At the RPBE level, Pb_1 on Fe(100) shows a d(ad–Fe), shortest, most stable site of 2.81 Å, an elevation above the unadsorbed surface's outermost atom at the energetically lowest site of 1.81 Å, an atoms-in-molecules (AIM) charge at the lowest-energy site of -0.11 e and an adatom spin moment magnitude (Hirshfeld) at the preferred adsorption site of 0.28 μ_B.